Compound & System & Functional & Calculated HOMO-LUMO gap [eV] & M_tot per cell [μ_B] & Maximum site-projected spin moment [μ_B] \\
\hline
chalcopyrite-type CuPN2 & Ru(Cu), 10% Ru & HSE06 & 1.184 & 1 & 0.737 \\